DFT results

Au3Ag2In3 in P63/mcm, Cd substituting for Ag, 1 in 8 by DFT-PBEsol => substitution energy -0.09 eV
Sn3Si6C in #44 by optB88-vdW (remark: doubtful: it includes the strain energy of another functional's geometry) => formation energy 0.41 eV/atom
ordered Si0.5Sn0.5 in #95, (001) face, 5.9 Å film, hydrogen-capped by MS-B86bl => ionization energy 5.23 eV
Ba4PI5 in C2/m, (100) surface, 10.1 Å film by MGGAC => computed smallest direct gap 2.432 eV
ordered AgTa0.75Nb0.25O3 in #229 by r2SCAN+rVV10 => mean electron effective mass 0.43 m_e
ordered BAl1.5In1.5Sb2As2 in #5 by DFT-PBEsol => volume 24.9 Å³/atom
TlPtAsO6 in #149, (11-20) face, 7.6 Å film by DFT (LDA) => computed band gap 0.18 eV
ordered Hf0.5Zr0.5SnS4 in #119, (100) face, 12.5 Å film by r2SCAN+D3(BJ)-ATM => electron affinity 5.39 eV